{"compound": "SiH₄* → SiH₃* + H* on Mo(110) already carrying 6.2 × 10¹⁴ I adatoms/cm²", "system": "in-plane cell area 1.12 nm²", "method": "rev-vdW-DF2", "remark": "this method missed its lab check on clean surfaces' barriers; any barrier to entering the layer is left out; the saddle is mainly another motion than the bond's breaking", "energy of the transition state relative to the gas-phase reactant [eV]": -0.12}